Sc3Zn2Sn (space group P4/mmm) | SevenNet-0 (machine-learned potential) | formation enthalpy -0.5 eV per atom